TiRhCoSn in F-43m, (110) surface, 6.5 Å film; GAM (remark: not the ground state; doubtful); total magnetic moment per atom: 0.01 μB/atom
Co₂PtCu₂(110) surface in Immm, 8.4-Å-thick slab; r²SCAN; total magnetic moment per atom: 0.81 μB/atom
FeF₂ (ferrous fluoride) in Pbcn, (001) surface, 9.8-Å-thick slab; HSE (remark: not the ground state); total magnetic moment per atom: 1.33 μB/atom
MnIr₂Al₄(0001) surface in R-3m, 13.4-Å-thick slab; MVS; total magnetic moment per atom: 0.46 μB/atom
Fe₆PdNi₅(010) surface in Cmmm, 15.9-Å-thick slab; HSE12s (remark: doubtful: the cells may be in different spin or electronic states, so their differences needn't come from the stated change); total magnetic moment per atom: 2.01 μB/atom
Ru₃Rh₃Co₂(11-20) surface in R-3m, 4.0-Å-thick slab; GGA-PBEsol; total magnetic moment per atom: 0.40 μB/atom
UNi₂P₂(100) surface in I4/mmm, 3.7-Å-thick slab; GGA-PBEsol; total magnetic moment per atom: 0.55 μB/atom
ZrMnGe, (001)-oriented film, ~14 Å thick, indexed on the ordered crystal's axes, outermost Zr replaced by Ta; r²SCAN; total magnetic moment per atom: 1.01 μB/atom
GdFe₂B₂(100) surface in I4/mmm, 7.2-Å-thick slab; GGA-PBEsol; total magnetic moment per atom: 1.92 μB/atom
Mn₂Pd₃(101) surface in I4/mmm, 9.0-Å-thick slab; r²SCAN (remark: not the ground state); total magnetic moment per atom: 1.91 μB/atom
Nb₃CoC₄ in Pm-3m; PBEsol+SOC; total magnetic moment per atom: 0.03 μB/atom
CaFe₂SiP(100) surface in I4mm, 7.7-Å-thick slab; r²SCAN; total magnetic moment per atom: 0.61 μB/atom
MnPd₅ in C2/m; BLYP (remark: not the ground state); total magnetic moment per atom: 0.82 μB/atom
Fe₂Te in P-3m1; HSE12s; total magnetic moment per atom: 2.07 μB/atom
Co2Pt2Ni5 in C2/m; GGA-PBEsol; total magnetic moment per atom: 0.85 μB/atom
Hf2ZrV2Se10 in C2/m, sheet, 2 layers; BEEF-vdW; total magnetic moment per atom: 0.15 μB/atom